Calculations on (cyclopentadienyl)tris(dimethylamido)hafnium adsorbed on hydroxylated α-cristobalite SiO2(101) (4.9 single silanols/nm²) (1.63 nm² supercell) with transition-state theory on ωB97M-V//r2SCAN+rVV10 (remark: not checked against measurements) yield an Arrhenius desorption activation energy of the intact molecule at 250 °C of 1.03 eV, a log10 k_des (k_des in s⁻¹) for desorption of the intact molecule at 150 °C of 7.4, a log10 k_des (k_des in s⁻¹) for desorption of the intact molecule at 250 °C of 9.8, a log10 k_des (k_des in s⁻¹) for desorption of the intact molecule at 350 °C of 11.4 and a log10 k_des (k_des in s⁻¹) for desorption of the intact molecule at 450 °C of 12.5. With transition-state theory on optB88-vdW//r2SCAN+rVV10, we obtain for trimethylindium adsorbed on a full inhibitor layer of aniline (bound by aniline + OH* → C6H6N* + H2O; 4.2 per nm²), less one molecule per cell, on amorphous HfO2 with 6.7 OH/nm² (1.19 nm² supercell) (remark: not checked against measurements; one patch of a glass that a learned potential made; with estimated vibrations) an Arrhenius desorption activation energy of the intact molecule at 250 °C of 0.77 eV, a log10 k_des (k_des in s⁻¹) for desorption of the intact molecule at 150 °C of 7.2, a log10 k_des (k_des in s⁻¹) for desorption of the intact molecule at 250 °C of 8.9 and a log10 k_des (k_des in s⁻¹) for desorption of the intact molecule at 350 °C of 10.1. With transition-state theory on optB88-vdW//r2SCAN+rVV10, we obtain for MoCl5 adsorbed on a full inhibitor layer of pentanenitrile (bound by BuCN → C5H8N* + ½ H2; 2.8 per nm²), less one molecule per cell, on bare TiN(100) (1.78 nm² cell) (remark: not checked against measurements; its electronic state is in doubt; with estimated vibrations) an Arrhenius desorption activation energy of the intact molecule at 400 °C of 4.94 eV, a log10 k_des (k_des in s⁻¹) for desorption of the intact molecule at 250 °C of -28.4, a log10 k_des (k_des in s⁻¹) for desorption of the intact molecule at 400 °C of -17.7 and a log10 k_des (k_des in s⁻¹) for desorption of the intact molecule at 550 °C of -11.0. Calculations on bis(acetylacetonato)dioxomolybdenum adsorbed on a full inhibitor layer of acetylacetone (enol) (bound by Hacac → C5H7O2* + ½ H2; 2.7 per nm²), less one molecule per cell, on pristine W(110) (1.48 nm² supercell) with transition-state theory on r2SCAN+rVV10 (remark: not checked against measurements; with estimated vibrations) yield an Arrhenius desorption activation energy of the intact molecule at 250 °C of 4.98 eV, a log10 of the frequency factor for molecular desorption in s⁻¹ at 250 °C of 22.9, a log10 k_des (k_des in s⁻¹) for desorption of the intact molecule at 150 °C of -36.4, a log10 k_des (k_des in s⁻¹) for desorption of the intact molecule at 250 °C of -25.0 and a log10 k_des (k_des in s⁻¹) for desorption of the intact molecule at 350 °C of -17.4.